cubic zinc-blende GaN with 25% of the cations substituted by In, stress-free, Ga$_{36}$In$_{12}$N$_{48}$ SQS supercell, one configuration | HSE06 on r²SCAN+rVV10 geometries (remark: this method missed its lab check) | computed band gap (counting any defect levels) 2.17 eV
ZrO$_2$:Sm (18.8 cat%) in the monoclinic P21/c phase with compensating V_O on 4.69% of sites, stress-free, Zr$_{26}$Sm$_6$O$_{61}$ SQS supercell, one configuration | r²SCAN (remark: not checked against measurements; 4f levels left out) | computed band gap (counting any defect levels) 4.14 eV
rutile-structured TiO$_2$ with Ti-site Si substitution (1 in 8 f.u.), (110)-oriented film, in-plane lattice parameters fixed to those of SnO$_2$, space group P1 | DD-PBE0 on r²SCAN+rVV10 geometries (remark: not checked against measurements; for one orientation of the dopants) | computed band gap 3.83 eV
HfO$_2$ (polar orthorhombic Pca2₁) doped with Sr on 3.12% of the cation sublattice and charge-balanced by vacancies on 1.56% of O sites, in-plane lattice fixed to the polar phase's (111) plane at -1% biaxial strain, most stable orientation of this phase, one Hf$_{31}$SrO$_{63}$ special quasirandom structure | r²SCAN+rVV10 (remark: not checked against measurements) | computed band gap (counting any defect levels) 4.17 eV